{"compound": "ZrNbC", "space_group": "P-3m1", "method": "r2SCAN+rVV10", "average DOS within approximately ±0.4 eV of the Fermi level [states/eV per atom]": 0.647}
{"compound": "LuN2", "space_group": "Fm-3m", "method": "rMS-RPBEl", "average volume per atom [A^3/atom]": 13.0}
{"compound": "CrMn2Br6", "space_group": "C2/m", "method": "r2SCAN+rVV10", "calculated bandgap energy [eV]": 0.66}
{"compound": "C6H2I2N2O", "space_group": "P212121", "method": "TASK", "remark": "doubtful", "CBM effective mass [mₑ]": 7.23}
{"compound": "MnI2", "space_group": "C2/m", "system": "on the lattice of MnAt2", "method": "TPSSh", "magnetic moment per atom [μ_B/atom]": 0.00}
{"compound": "Ta3TiMn8In4", "space_group": "Pm-3m", "method": "r²SCAN", "remark": "doubtful", "average volume per atom [A^3/atom]": 16.5}
{"compound": "Bi3SbSeTe5", "space_group": "R3m", "method": "r2SCAN+D3(BJ)", "formation energy [eV/atom]": -0.25}
{"compound": "NbPt", "space_group": "P4/nmm", "system": "with the lattice vectors of NbCu", "method": "r²SCAN", "B_0 [GPa]": 351}